r2SCAN meta-GGA gives Fe2VTe4 [C2/m] an electric field gradient V_zz at Fe of -4.70 ×10²¹ V/m², an asymmetry parameter of the electric field gradient at Fe of 0.84, an electric field gradient V_zz at V of 1.45 ×10²¹ V/m², an asymmetry parameter of the electric field gradient at V of 0.74, an absolute value of the nuclear quadrupole coupling constant of vanadium of 1.82 MHz and a highest V NQR frequency of 0.367 MHz.

r²SCAN+rVV10 gives NbPd2Te3 [P2_1/m] an electric field gradient V_zz at Nb of 2.80 ×10²¹ V/m², an asymmetry parameter of the electric field gradient at Nb of 0.98, an absolute value of the nuclear quadrupole coupling constant of niobium of 21.7 MHz and a highest Nb NQR frequency of 3.31 MHz.

r2SCAN meta-GGA gives CaPd4As2 [Cmmm] an electric field gradient V_zz at Ca of -1.85 ×10²¹ V/m², an asymmetry parameter of the electric field gradient at Ca of 0.17, an absolute value of the nuclear quadrupole coupling constant of calcium of 1.82 MHz, a highest Ca NQR frequency of 0.389 MHz, an electric field gradient V_zz at As of 14.1 ×10²¹ V/m² and an asymmetry parameter of the electric field gradient at As of 0.13.

r2SCAN meta-GGA predicts that SrNi5Sn3 [Cmcm] has an electric field gradient V_zz at Sr of 1.18 ×10²¹ V/m², an asymmetry parameter of the electric field gradient at Sr of 0.86, an absolute value of the nuclear quadrupole coupling constant of strontium of 8.67 MHz and a highest Sr NQR frequency of 1.35 MHz.

r2SCAN meta-GGA gives AgTiF5 [Immm] an electric field gradient V_zz at Ag of 4.69 ×10²¹ V/m², an asymmetry parameter of the electric field gradient at Ag of 0.68, an electric field gradient V_zz at Ti of 8.12 ×10²¹ V/m², an asymmetry parameter of the electric field gradient at Ti of 0.30, an absolute value of the nuclear quadrupole coupling constant of titanium of 48.5 MHz and a highest Ti NQR frequency of 10.3 MHz.

r2SCAN meta-GGA gives TiWSi [Pnma] an electric field gradient V_zz at Ti of 2.13 ×10²¹ V/m², an asymmetry parameter of the electric field gradient at Ti of 0.29, an absolute value of the nuclear quadrupole coupling constant of titanium of 12.7 MHz, a highest Ti NQR frequency of 2.71 MHz, an electric field gradient V_zz at W of -18.6 ×10²¹ V/m² and an asymmetry parameter of the electric field gradient at W of 0.29.

r2SCAN meta-GGA predicts that NbFe3Ni12 [P4/mmm] has an electric field gradient V_zz at Nb of 0.85 ×10²¹ V/m², an asymmetry parameter of the electric field gradient at Nb of 0.00, an absolute value of the nuclear quadrupole coupling constant of niobium of 6.59 MHz and a highest Nb NQR frequency of 1.10 MHz.

r2SCAN meta-GGA gives KMgCl2F [P4/mmm] an electric field gradient V_zz at K of 0.53 ×10²¹ V/m², an asymmetry parameter of the electric field gradient at K of 0.00, an absolute value of the nuclear quadrupole coupling constant of potassium of 0.779 MHz, a highest K NQR frequency of 0.390 MHz, an electric field gradient V_zz at Mg of -3.28 ×10²¹ V/m² and an asymmetry parameter of the electric field gradient at Mg of 0.00.